[HSE06] interstitial Al inside the layer in free-standing monolayer 2H-MoSe2 (remark: the same atoms are lower as another defect; such sites, shapes and spins missed their lab check): nearest-neighbor Al–Se distance in charge state +1 = 2.34 Å, Bader net charge on aluminum in charge state +1 = 2.05 e, net spin polarization N_↑ − N_↓ in the 0 charge state = 1 μ_B, nearest-neighbor Al–Se distance in charge state 0 = 2.34 Å, Bader net charge on aluminum in charge state 0 = 2.05 e, net spin polarization N_↑ − N_↓ in the -1 charge state = 0.0 μ_B